First-principles data

adsorbed MoBr4 on Si-terminated Mo5Si3(110) was studied in RPBE//rev-vdW-DF2 (remark: the same calculation in rev-vdW-DF2 missed its lab check; some starts fell apart, so it may be short-lived), where its adsorption energy (negative if bound) equals -1.44 eV and its formation energy (against Mo(s), HBr(g) and H2(g)) equals -2.48 eV. Within RPBE//rev-vdW-DF2, NbCl5 adsorbed on the Si-terminated NbSi2(10-12) surface pre-covered by 16.9 Nb nm⁻² (1.53 nm² cell) (remark: the same calculation in rev-vdW-DF2 missed its lab check on clean surfaces; the surface itself rearranges; the layer rearranges into a lower form than its reference; an adsorbed state may be short-lived; it may split as it lands; the layer is metastable) is found to have an adsorption energy (negative if bound) of -4.76 eV. TaCl5 adsorbed on hydroxylated monoclinic HfO2(001), with 7.6 bridging OH per nm² (coverage 0.95 per nm², intact) was studied in HSE06-D3//r2SCAN+rVV10 (remark: not checked against measurements), where its adsorption energy (negative if bound) equals -2.58 eV. SiH2I2 adsorbed on Si-terminated tetragonal MoSi2(112) precovered with 8.1 Cl per nm² (1.24 nm² cell) was studied in rev-vdW-DF2 (remark: this method missed its lab check on clean surfaces; the surface itself rearranges; the layer has a lower arrangement that the search missed; may include a further rebuilding of the surface), where its adsorption energy (negative if bound) equals -0.47 eV and its change in adsorption energy from the clean surface (positive if weaker) equals 0.16 eV. Within RPBE-D3//r2SCAN+rVV10, SiMe3Cl adsorbed on α-cristobalite SiO2(101) with 4.9 Cl per nm² (coverage 0.61 per nm², intact) (remark: not checked against measurements) is found to have an adsorption energy (negative if bound) of -0.29 eV. adsorbed MoCl5 on bare Ni(111) (coverage 1.20 per nm², intact) was studied in r2SCAN+rVV10 (remark: this method missed its lab check), where its adsorption energy (negative if bound) equals -4.82 eV. Within rev-vdW-DF2, Co(iPr-amd)2 adsorbed on Co/Si-terminated CoSi(100) precovered with 0.6 iPr-amd per nm² (1.56 nm² cell, iPr-amd: N,N'-diisopropylacetamidinate) (remark: this method missed its lab check on clean surfaces; an adsorbed state may be short-lived) is found to have an adsorption energy (negative if bound) of -2.91 eV. Within r2SCAN+rVV10//rev-vdW-DF2, HI adsorbed on the mixed nickel/silicon-terminated (111) face of NiSi already covered with 6.0 iodine atoms per square nanometer (1.16 nm² cell) (remark: the same calculation in rev-vdW-DF2 missed its lab check on clean surfaces; an adsorbed state may be short-lived) is found to have an adsorption energy (negative if bound) of -0.31 eV and a change in adsorption energy from the clean surface (positive if weaker) of 0.10 eV. SiHCl3 adsorbed on Ru/Si-terminated CsCl-type RuSi(110) precovered with 6.2 CO per nm² (0.97 nm² cell) was studied in RPBE//rev-vdW-DF2 (remark: the same calculation in rev-vdW-DF2 missed its lab check on clean surfaces), where its adsorption energy (negative if bound) equals 0.49 eV. cyclic C(CO)CHCHCHCH adsorbed on the Pt(111) surface was studied in optB88-vdW//rev-vdW-DF2 (remark: the same calculation in rev-vdW-DF2 missed its lab check), where its adsorption energy (negative if bound) equals -3.01 eV and its formation energy (against H2O(g), CH4(g) and H2(g)) equals 6.05 eV. PF3-precovered Rh(111) (3.0 PF3 per nm²) with adsorbed CH3 (1.01 nm² cell) was studied in optB88-vdW//rev-vdW-DF2 (remark: the same calculation in rev-vdW-DF2 missed its lab check on clean surfaces), where its adsorption energy (negative if bound) equals -2.00 eV and its change in adsorption energy from the clean surface (positive if weaker) equals 0.00 eV. SiH2Cl2 on Si-terminated C54 TiSi2(111) with preadsorbed CH3 (10.3 nm⁻²) (1.36 nm² cell) was studied in rev-vdW-DF2 (remark: this method missed its lab check on clean surfaces; the surface itself rearranges; the layer rearranges into a lower form than its reference; an adsorbed state may be short-lived; the layer has a lower arrangement that the search missed; may include a further rebuilding of the surface), where its adsorption energy (negative if bound) equals -0.27 eV. NO adsorbed on Al-terminated NiAl(100) was studied in r2SCAN+rVV10//rev-vdW-DF2 (remark: the same calculation in rev-vdW-DF2 missed its lab check), where its adsorption energy (negative if bound) equals -4.09 eV and its formation energy (against NH3(g), H2O(g) and H2(g)) equals 0.37 eV. SiH2Cl2 adsorbed on Si-terminated IrSi(011) (axes b < a < c) precovered with 4.4 PF3 per nm² (1.57 nm² cell) was studied in rev-vdW-DF2 (remark: this method missed its lab check on clean surfaces), where its adsorption energy (negative if bound) equals -0.31 eV. Within r2SCAN+rVV10, Zn(C2H5)2 adsorbate on the bare Ag(111) surface (coverage 0.87 per nm², intact) (remark: this method missed its lab check) is found to have an adsorption energy (negative if bound) of -0.99 eV. O2 adsorbed on Ru(0001) precovered with 5.9 CO per nm² (1.02 nm² cell) was studied in r2SCAN+rVV10//rev-vdW-DF2 (remark: the same calculation in rev-vdW-DF2 missed its lab check on clean surfaces; an adsorbed state may be short-lived), where its adsorption energy (negative if bound) equals -2.21 eV. GaMe3 adsorbed on bare diamond(100), with symmetric dimers (2×1) (coverage 0.99 per nm², intact) was studied in HSE06-D3//r2SCAN+rVV10 (remark: the same calculation in r2SCAN+rVV10 missed its lab check; partly dissociated, with a bond stretched by over 18%; at best metastable, as a reacted form is lower in r2SCAN+rVV10), where its adsorption energy (negative if bound) equals -3.23 eV. HCl adsorbed on Mo(321) with an Cl precoverage of 7.2 nm⁻² (1.11 nm² cell) was studied in optB88-vdW//rev-vdW-DF2 (remark: the same calculation in rev-vdW-DF2 missed its lab check on clean surfaces), where its adsorption energy (negative if bound) equals -0.29 eV. SiHCl3 adsorbed on bare rutile TiO2(110) (coverage 0.87 per nm², intact) was studied in RPBE-D3//r2SCAN+rVV10 (remark: not checked against measurements; depends on the slab's thickness; at best metastable, as a reacted form is lower in r2SCAN+rVV10), where its adsorption energy (negative if bound) equals -0.66 eV. Within r2SCAN+rVV10//rev-vdW-DF2, AlH(CH3)2 adsorbed on the mixed aluminum/scandium-terminated (111) face of Al3Sc already covered with 8.6 chlorine atoms per square nanometer (1.16 nm² cell) (remark: the same calculation in rev-vdW-DF2 missed its lab check on clean surfaces) is found to have an adsorption energy (negative if bound) of -1.42 eV. Al(C2H5)I2 adsorbed on Al-terminated D023-ZrAl3(110) was studied in r2SCAN+rVV10//rev-vdW-DF2 (remark: the same calculation in rev-vdW-DF2 missed its lab check; some starts fell apart, so it may be short-lived), where its adsorption energy (negative if bound) equals -2.28 eV and its formation energy (against Al(s), CH4(g), HI(g) and H2(g)) equals -2.74 eV. Within RPBE//rev-vdW-DF2, the Ir(C2H4)2(acetylacetonato) complex on Ir(111) pre-dosed with 5.6 CO per nm² (1.61 nm² cell, acac: acetylacetonate) (remark: the same calculation in rev-vdW-DF2 missed its lab check on clean surfaces) is found to have an adsorption energy (negative if bound) of 2.30 eV. SiHCl3 adsorbed on the CH2CHCH2-precovered Si-terminated CoSi2(111) surface (6.3 CH2CHCH2/nm²) (1.12 nm² cell) was studied in rev-vdW-DF2 (remark: this method missed its lab check on clean surfaces; the surface itself rearranges; the search may have missed a lower arrangement of the layer), where its adsorption energy (negative if bound) equals -0.43 eV and its change in adsorption energy from the clean surface (positive if weaker) equals -0.04 eV. Within RPBE-D3//r2SCAN+rVV10, dicobalt hexacarbonyl tert-butylacetylene adsorbed on bare InP(110) (coverage 0.68 per nm², intact) (remark: the same calculation in r2SCAN+rVV10 missed its lab check) is found to have an adsorption energy (negative if bound) of -0.63 eV. Within optB88-vdW//rev-vdW-DF2, SiH2I2 adsorbed on the Si-terminated TaSi2(10-12) surface pre-covered by 9.2 Cl nm⁻² (1.53 nm² cell) (remark: the same calculation in rev-vdW-DF2 missed its lab check on clean surfaces; the surface itself rearranges; the layer rearranges into a lower form than its reference; it may split as it lands; may include a further rebuilding of the surface; the layer is metastable) is found to have an adsorption energy (negative if bound) of -0.48 eV. Within rev-vdW-DF2, HCl adsorbed on Si-terminated Mo3Si(110) precovered with 11.8 O per nm² (1.35 nm² cell) (remark: this method missed its lab check on clean surfaces; the surface itself rearranges; an adsorbed state may be short-lived; the layer has a lower arrangement that the search missed) is found to have an adsorption energy (negative if bound) of -0.37 eV and a change in adsorption energy from the clean surface (positive if weaker) of -0.08 eV. Within optB88-vdW//rev-vdW-DF2, SiH3N(CH3)2 adsorbed on Si-terminated PtSi(011) (axes b < a < c) precovered with 5.1 F per nm² (1.58 nm² cell) (remark: the same calculation in rev-vdW-DF2 missed its lab check on clean surfaces) is found to have an adsorption energy (negative if bound) of -0.78 eV and a change in adsorption energy from the clean surface (positive if weaker) of 0.65 eV. WCl5 adsorbate on the clean (110) face of rutile-structured SnO2 (coverage 0.78 per nm², intact) was studied in RPBE-D3//r2SCAN+rVV10 (remark: not checked against measurements; the gap nearly closes, so it's sensitive to the cell and method; depends on the slab's thickness; at best metastable, as a reacted form is lower in r2SCAN+rVV10), where its adsorption energy (negative if bound) equals -2.14 eV. Zr(NMe2)4 adsorbed on bare GaN(10-10) (coverage 0.55 per nm², intact) was studied in RPBE-D3//r2SCAN+rVV10 (remark: not checked against measurements; partly dissociated, with a bond stretched by over 18%), where its adsorption energy (negative if bound) equals -4.17 eV. Within HSE06-D3//r2SCAN+rVV10, AlMe2(OiPr) adsorbed on bare β-Si3N4(0001) (coverage 0.67 per nm², intact) (remark: not checked against measurements; counts from the monomer, though the vapour can be largely dimers; the surface is metastable, as it has a lower form; at best metastable, as a reacted form is lower in r2SCAN+rVV10) is found to have an adsorption energy (negative if bound) of -5.62 eV. Within r2SCAN+rVV10//rev-vdW-DF2, ZnCl2/W(110) (remark: the same calculation in rev-vdW-DF2 missed its lab check; some starts fell apart, so it may be short-lived) is found to have an adsorption energy (negative if bound) of -2.49 eV and a formation energy (against Zn(s), HCl(g) and H2(g)) of -3.22 eV. CoCp(CO)2 adsorbed on hydroxylated bixbyite In2O3(111), with 3.4 bridging OH per nm² (coverage 0.56 per nm², intact) was studied in rev-vdW-DF2//r2SCAN+rVV10 (remark: not checked against measurements; a bond of the surface opens), where its adsorption energy (negative if bound) equals -0.67 eV.